compound	symmetry	case	functional	remark	result
the reaction Al(CH3)2Cl* → Al(CH3)2* + Cl* on Al/Co-terminated CoAl(110) precovered with 6.6 CH3 per nm²	-	0.91 nm² cell	harmonic transition-state theory on rev-vdW-DF2	this method missed its lab check on clean surfaces' barriers; the barrier may be too high, as the path starts above the reactants' lowest state; the saddle has no imaginary mode on a rigid slab; the layer rearranges into a higher form than its reference, and a lower one may exist; any barrier to entering the layer is left out	common logarithm of the reaction probability per surface collision from the gas phase at 300 °C, layer blocking not included -8.9
bare 4H-SiC(11-20)	-	C atom (in C5H7O2; bonded to H and 2 C, and to C of the surface) of reacted acetylacetone (enol) (split into C5H7O2 (on C and Si) and H (on C)), θ = 0.93 nm⁻²	HSE06 ΔSCF on r²SCAN+rVV10 geometries	other products may be lower	EB(C 1s) (adsorbate-free surface E_vac = 0, calibrated to one experimental line) 289.80 eV; binding energy offset of the carbon 1s photoemission peak from the substrate's own peak 1.90 eV
abstraction reaction Ta(CH3)3Cl2 + H → Ta(CH2)(CH3)2Cl2 + H2 in the gas phase	-	-	PW6B95-D3(BJ)//ωB97X-D3(BJ)	the same calculation in ωB97M-V missed its lab check on activation energies	enthalpy of the doublet transition state relative to the separated reactants at 298 K 19.8 kJ/mol
ordered Mg0.125Zn0.875Se	F-43m	Bi_{Se}, ordered alloy, 16e, Zn×4 at 2.47 Å on average	r²SCAN with HSE06 band edges	such peaks were too low in GaN; this method missed its lab check on levels	PL band maximum ħω_max for radiative capture of a VBM hole in charge state -1 1.02 eV
MoC	P-6m2	Cd_{C}, Δμi ≤ 0 and vacancy E_f ≥ 0 as the only bounds on the rich limits, no limits from other compounds	optB86b-vdW on r²SCAN geometries	not checked against measurements	dissolution energy of Cd from bulk Cd (Mo-rich) 8.96 eV; dissolution energy of Cd from bulk Cd (C-rich) 9.41 eV
InGaZnO4 in the amorphous state	-	Ga atom (bonded to 4 O; 2.90 Å from the defect) at an O vacancy with one H 2.7 Å away (charge -1; as H on metal; the missing O was bonded to 1 In and 2 Zn; the metals nearest to the vacant site are Zn at 1.2 Å, Zn at 1.8 Å, In at 2.3 Å, Ga at 2.9 Å and Ga at 2.9 Å)	DFT (r2SCAN)	such values missed their lab check; a learned potential made the glass; metals trap two of the electrons, and in HSE06 such forms are almost never as stable as charge +1	⁷¹Ga C_Q 13.6 MHz; η (EFG) 0.29
m-HfO2	-	Ca_{Hf}-Zr_{Hf} associate, charge -1, spin 1/2, about C1 symmetry, nucleus: Zr with 7 O at 1.95 to 2.30 Å, part of the defect, 3.83 Å from the atom with the most spin	DD-PBE0 on HSE06 geometries	this charge is never the stable one; the isotropic part is numerically unsure by about 3 MHz; the isotropic part lacks core polarization	⁹¹Zr isotropic hyperfine coupling constant 0.12 MHz
clean NiAl(110) surface	-	ordered monolayer of the phosphonic acid C11H26NO3P (R-PO(OH)2 → RPO3H* + ½ H2, R = 11-aminoundecyl), molecules packed at 3.46 per nm², 2 to a cell	r²SCAN+rVV10 on rev-vdW-DF2 geometries	not checked against measurements	average reaction energy per adsorbate (uncoated surface and gas as reference, negative = favourable) -3.20 eV; bare-surface work function Φ0 4.87 eV